When a 2D form of monoclinic TaSnTe4 in P2/m (2L) is calculated with PBEsol, the work function is 5.16 eV.
We ran r2SCAN on the (100) surface of OsS2 in Pnnm (4.5 Å film) and found that its work function is 5.12 eV.
When the hexagonal ordered ScTa0.5Nb0.5N2 (11-20) surface in P-6m2 (7.7-Å-thick slab) is calculated with AM05, the work function is 2.88 eV.
We ran LDA on the rhombohedral RuIrSi4 (11-20) surface in R-3m (4.0-Å-thick slab) and found that its work function is 4.87 eV.